Computed values

AgNi(SO4)2 (C2/m); r2SCAN+U; m*h,b: 1.1 m_e; hole effective mass at 13 degrees from the direction perpendicular to the ab plane: 1.6 m_e; hole effective mass mh* at 13° from [100]: 2.2 m_e
trigonal FrAgGeF₆ (P312); r2SCAN meta-GGA; mh (∥ ab): 32 m_e
orthorhombic BaH₂I (Amm2); r2SCAN+rVV10; c-axis hole effective mass: 0.73 m_e; hole effective mass along [100]: 2.3 m_e; m*h,b: 2.8 m_e
monoclinic K₂CrS₃ (C2/c); r2SCAN+rVV10; hole effective mass along a direction 2° from [10−1]: 1.0 m_e; m*h,b: 17 m_e; hole effective mass along a direction 29° from [101]: 26 m_e